4H-SiC (space group P6₃mc), substitutional cadmium on the carbon site, 4H structure, hexagonal C lattice site, charge-neutral, spin moment 2 μB, orientation-averaged / PBEsol (partly with r²SCAN force constants) + T-matrix and Boltzmann transport (remark: the same calculation in r2SCAN missed its lab check; leaves out scattering by the defect's spin or reorientation; from a small supercell, whose images affect the defect strongly) / kL (300 K, defect conc. 1e17 cm⁻³): 421 W/m-K / κ_lat(300 K) at a defect concentration of 1×10¹⁸ cm⁻³: 396 W/m-K / lattice thermal conductivity (LTC) with 1 × 10^19 defects/cm^3 at T = 300 K: 287 W/m-K / 300 K lattice thermal conductivity at a defect density of 1E20 cm-3: 113 W/m-K